LuSi (Cmcm, #63), C_Si center
functional: RPBE
remark: not checked against measurements
E_f − E_f,min for C sites, Lu-rich limit bounded by zero native defect formation energy: 0.00 eV
E_f − E_f,min for C sites, Si-rich limit bounded by zero native defect formation energy: 2.31 eV
formation energy above that of the most favorable C site, for chemical potentials at the middle of their allowed range: 0.76 eV

Ru2Si (Pnma), interstitial C
functional: RPBE
remark: not checked against measurements
E_f − E_f,min for C sites, Ru-rich limit bounded by zero native defect formation energy: 0.00 eV
E_f − E_f,min for C sites, Si-rich limit bounded by zero native defect formation energy: 0.00 eV
formation energy above that of the most favorable C site, for chemical potentials at the middle of their allowed range: 0.00 eV

W5Si3 (I4/mcm, #140), substitutional C (C_W) in the off-centre configuration, W on Wyckoff site 16k
functional: GGA-PBEsol
remark: not checked against measurements
E_f − E_f,min for C sites, W-rich limit bounded by zero native defect formation energy: 1.85 eV
E_f − E_f,min for C sites, Si-rich limit bounded by zero native defect formation energy: 0.75 eV
formation energy above that of the most favorable C site, for chemical potentials at the middle of their allowed range: 0.81 eV

TiSi (Pnma), C on Si's site
functional: RPBE
remark: not checked against measurements
E_f − E_f,min for C sites, Ti-rich limit bounded by zero native defect formation energy: 0.00 eV
E_f − E_f,min for C sites, Si-rich limit bounded by zero native defect formation energy: 1.60 eV
formation energy above that of the most favorable C site, for chemical potentials at the middle of their allowed range: 0.00 eV